formula & symmetry & case & method & remark & thermodynamically stable defect charge state at the core, midgap Fermi level [e] & most stable charge state in the bulk with the Fermi level at mid-gap [e] & core-site defect level (+2/+1) above bulk E$_{v}$ [eV] & core-site defect level (+1/0) above bulk E$_{v}$ [eV] & core-site defect level (0/-1) above bulk E$_{v}$ [eV] & ε(+2/+1) − E$_{VBM}$ in the bulk [eV] \\
\hline
SiC & P6$_{3}$mc & substitutional W on the Si site at the Si-core 90° Shockley partial in the basal plane, 4H polytype, Burgers vector 1/3⟨1-100⟩, line along ⟨11-20⟩, glide plane (0001), core structure: glide set, with the double-period reconstruction, one defect per 12.3 Å of line & HSE06 on r2SCAN geometries & not checked against measurements & 0.00 & 1 & 0.67 & 1.56 & 2.74 & 1.03 \\